Computed values

According to ωB97M-V/SMD//B3LYP-D4 with 12 explicit outer waters, the aqueous equilibrium [Sb(OH)3] + Br⁻ + H⁺ ⇌ [SbBr(OH)2(H2O)] (remark: not checked against measurements, and ωB97M-V/SMD's mean absolute error on binding constants is 2.5 log units) has a logarithm of the equilibrium constant (log_10 K) at 25 °C of 0.2 and a standard Gibbs free energy change for the reaction at 25 °C of -1.4 kJ mol⁻¹.
According to RPBE+D4, C diffusion along the coincidence interface of Ir(111) with two sheets of graphene (matched at 13:16 surface cells, rotated by 13.9°, graphene strained by -0.5% and -0.5%) (remark: the same calculation in r2SCAN missed its lab check; an idealized interface) has a ΔE for moving the solute from its most stable bulk Ir site to the segregation site (negative = downhill) of -2.21 eV.